Calculated properties

rubidium trisulfide (Cmc2₁, No. 36), constrained to the Cs₂S₃ lattice by PET-MAD-S 1.6 (machine-learned potential) → lowest zone-centre optic mode frequency (negative when imaginary) 35.00 cm⁻¹
SiC₇ (P4̄3m, No. 215) by DFT-HSE06 → computed band-gap energy 4.20 eV
Cu₂Ag₄GaSi (R3̄m, No. 166) by DFT-PBE → atomic volume 15.7 A^3/atom
bcc chromium metal by PET-OMat-S (machine-learned potential) → Hill-averaged shear modulus GH 117.9 GPa, polycrystalline Young's modulus (Hill) 296.6 GPa, stiffness matrix element C11 418.7 GPa, stiffness matrix element C12 96.43 GPa, stiffness matrix element C44 95.51 GPa, Poisson's ratio (Voigt–Reuss–Hill average) 0.258; vs experiment: shear modulus = 115.3 GPa (bcc), Young's modulus = 280 GPa (293 K), C11 = 350 GPa (single crystal, 293 K), C12 = 66 GPa (single crystal), C44 = 99 GPa (bcc, 298 K), Poisson's ratio = 0.21 (isotropic)